Calculated properties

rev-vdW-DF2//r2SCAN+rVV10 gives Hf(OiPr)4 adsorbed on amorphous SiO2 with 4.1 Si-CH3 per nm² (coverage 0.34 per nm², reacted: split into HfC9H21O3 (on O) and C3H7O (on Si), 1 Hf-O bond opened) (remark: not checked against measurements; one small patch, and a learned potential made the glass; counts from the monomer, though the vapour can be largely dimers; other products may be lower) a reaction energy for chemisorption from the gas, with reaction at the surface (negative = exothermic) of -1.43 eV.